First-principles data

- monoclinic Al3 In1 Se3 Te1 in Cm, no. 8: r2SCAN+D3(BJ) ΔHf -0.67 eV atom⁻¹
- monoclinic Ge1 K4 Se2 Sn1 Te2 in Pm, no. 6: r²SCAN ΔHf -0.93 eV atom⁻¹
- trigonal Si5 Sn1 in P3m1, no. 156: GGA-PBEsol ΔHf 0.10 eV atom⁻¹
- monoclinic Cd1 Pb1 Se4 Sn2 in C2/m, no. 12: vdW-DF3-opt2 (remark: doubtful: it includes the strain energy of another functional's geometry) ΔHf -0.48 eV atom⁻¹
- trigonal Hf2 N5 Nb2 V1 in P3m1, no. 156: HSE (remark: doubtful: it includes the strain energy of another functional's geometry) ΔHf -1.23 eV atom⁻¹
- rhombohedral Lu1 O1 P1 Zn1 in R-3m, no. 166: MACE-MPA-0 (machine-learned potential) ΔHf -1.94 eV atom⁻¹
- trigonal Ir1 K1 S2 in P-3m1, no. 164: r²SCAN ΔHf -0.89 eV atom⁻¹
- rhombohedral zinc oxide in R3m, no. 160: r²SCAN ΔHf -1.63 eV atom⁻¹; vs measured: ZnO (zincite, P63mc): formation enthalpy = -348.28 kJ/mol (298 K)